First-principles data

TiCoF6 in Fm-3m, keeping the MnTiF6 lattice | MACE-MPA-0 (machine-learned potential) | bulk elastic modulus 56 GPa
Pd5Co3 in Pmm2 | SevenNet-0 (machine-learned potential) | bulk elastic modulus 166 GPa
In2Ag2Cu4Ni in C2/m | PET-OMat-S (machine-learned potential) | bulk elastic modulus 106 GPa
Nb6Ti7 in R-3m | SevenNet-l3i5 (machine-learned potential) | bulk elastic modulus 116 GPa
PdOsSc2 in P4/mmm, keeping the Sc2OsNi lattice | r2SCAN | bulk elastic modulus 187 GPa
SbBPAs in R3m | PET-OMAD-S (machine-learned potential) | bulk elastic modulus 66 GPa
SnPbS3 in Cmcm | PBEsol | bulk elastic modulus 51 GPa
GaPt2Ag2 in Immm | PET-MAD-S 1.6 (machine-learned potential) | bulk elastic modulus 117 GPa
L12 MnPt3 in Pm-3m | r2SCAN | bulk elastic modulus 229 GPa
AuAgNa2Te2 in P-6m2 | PBEsol | bulk elastic modulus 34 GPa
LaSr5N4 in C2/m | PET-MAD-S 1.6 (machine-learned potential) | bulk elastic modulus 46 GPa
W3NbSe7Te in P3m1 | r2SCAN+D3(BJ) | bulk elastic modulus 48 GPa
Na4Cu2PSb in Amm2 | PBEsol | bulk elastic modulus 31 GPa
VPbO3 in Pnma, keeping the CaVO3 lattice | PET-OMAD-S (machine-learned potential) | bulk elastic modulus 282 GPa
HgBe3S4 in P-43m | PET-OMat-S (machine-learned potential) | bulk elastic modulus 80 GPa
Al3Ir2Nb in P4/mmm | PET-OMat-S (machine-learned potential) | bulk elastic modulus 188 GPa
Mo5W2 in I4/mmm | EAM (force field) | bulk elastic modulus 293 GPa
MnPtPdCu in F-43m | PBEsol (remark: not the ground state) | bulk elastic modulus 187 GPa
ScCsS2 in P6_3/mmc, keeping the CsTmS2 lattice | PBEsol | bulk elastic modulus 32 GPa
HfFe2Ge in Fm-3m | LDA | bulk elastic modulus 236 GPa
FeMn3Pd3 in Cm | PET-OMat-S (machine-learned potential) (remark: not the ground state) | bulk elastic modulus 120 GPa
Al5NiPdBa in Imm2 | PET-OMat-S (machine-learned potential) | bulk elastic modulus 66 GPa
TiP4 in Cmmm | rVV10 | bulk elastic modulus 96 GPa
L12 Pt3V | PBEsol | bulk elastic modulus 274 GPa